Computed values

Task: estimate the HSE06 result for Zr₄C₃ in #166.
Answer: calculated energy gap 0.00 eV

Q: What does LDA give for PbZn₅Te₆ in #156?
A: The calculated energy gap is 0.53 eV.